Calculated properties

Calculations on a free pair of neutral cobalt and selenium atoms (positive sign corresponds to δ+ on Se, lowest electronic state obtained) with scalar-relativistic r2SCAN yield a dipole moment μ at an interatomic distance of 0.6 Å of 2.49 D, a dipole moment μ at an interatomic distance of 0.7 Å of 1.14 D, a dipole moment μ at an interatomic distance of 0.8 Å of -0.01 D, a dipole moment μ at an interatomic distance of 0.9 Å of -0.51 D, a dipole moment μ at an interatomic distance of 1 Å of 1.21 D and a dipole moment μ at an interatomic distance of 1.1 Å of 0.35 D. Calculations on an isolated pair of neutral S and Ba atoms (lowest electronic state found, positive if the Ba end is positive) with scalar-relativistic r2SCAN yield a dipole moment μ at an interatomic distance of 0.25 Å of 0.35 D, a dipole moment μ at an interatomic distance of 0.3 Å of -2.07 D, a dipole moment μ at an interatomic distance of 0.35 Å of -5.07 D, a dipole moment μ at an interatomic distance of 0.4 Å of -5.08 D, a dipole moment μ at an interatomic distance of 0.45 Å of -5.01 D and a dipole moment μ at an interatomic distance of 0.5 Å of -2.69 D. With scalar-relativistic r2SCAN, we obtain for a free pair of neutral hydrogen and manganese atoms (positive sign corresponds to δ+ on Mn, lowest electronic state obtained) a dipole moment μ at an interatomic distance of 0.05 Å of 0.33 D, a dipole moment μ at an interatomic distance of 0.07 Å of 0.45 D, a dipole moment μ at an interatomic distance of 0.1 Å of 0.51 D, a dipole moment μ at an interatomic distance of 0.125 Å of 0.54 D, a dipole moment μ at an interatomic distance of 0.15 Å of 0.58 D and a dipole moment μ at an interatomic distance of 0.2 Å of 0.67 D. Calculations on gaseous Ti(NHSi(NH2)3)(N(CH3)2)3 with ωB97X-D3(BJ) yield a molecular dipole moment of 2.09 D. With scalar-relativistic r2SCAN, we obtain for a free pair of neutral gallium and arsenic atoms (positive sign corresponds to δ+ on As, lowest electronic state obtained) a dipole moment μ at an interatomic distance of 0.6 Å of 0.47 D, a dipole moment μ at an interatomic distance of 0.7 Å of 0.12 D, a dipole moment μ at an interatomic distance of 0.8 Å of 0.57 D, a dipole moment μ at an interatomic distance of 0.9 Å of 0.21 D, a dipole moment μ at an interatomic distance of 1 Å of -0.13 D and a dipole moment μ at an interatomic distance of 1.1 Å of -0.47 D. With scalar-relativistic r2SCAN, we obtain for a free pair of neutral helium and bismuth atoms (positive sign corresponds to δ+ on Bi, lowest electronic state obtained) a dipole moment μ at an interatomic distance of 0.35 Å of -0.38 D, a dipole moment μ at an interatomic distance of 0.4 Å of -0.36 D, a dipole moment μ at an interatomic distance of 0.45 Å of -0.37 D, a dipole moment μ at an interatomic distance of 0.5 Å of -0.46 D, a dipole moment μ at an interatomic distance of 0.6 Å of -0.91 D and a dipole moment μ at an interatomic distance of 0.7 Å of -1.55 D. Calculations on a free pair of neutral iron and copper atoms (positive sign corresponds to δ+ on Cu, lowest electronic state obtained) with scalar-relativistic r2SCAN yield a dipole moment μ at an interatomic distance of 0.6 Å of -0.37 D, a dipole moment μ at an interatomic distance of 0.7 Å of -0.53 D, a dipole moment μ at an interatomic distance of 0.8 Å of -0.85 D, a dipole moment μ at an interatomic distance of 0.9 Å of -1.13 D, a dipole moment μ at an interatomic distance of 1 Å of -0.60 D and a dipole moment μ at an interatomic distance of 1.1 Å of -0.14 D. With PBE0-D3(BJ), we obtain for gaseous BH2F a μ of 0.75 D, an orbital energy of the HOMO of -9.34 eV, a calculated E_LUMO − E_HOMO of 8.09 eV, a ZPVE of 59.1 kJ mol⁻¹, a standard molar entropy S°_m(298 K) of 223 J/(mol K) and a harmonic wavenumber of the strongest infrared band of 1358 cm^-1.